First-principles data

P at the bcc Mo Σ13 (431)[-111] symmetric tilt boundary, most stable interstitial site, solute coverage of 1 atom per 1.01 nm² by r²SCAN (remark: this method missed its lab check) => energy of the segregated solute minus that of the solute on a substitutional site in bulk Mo -1.16 eV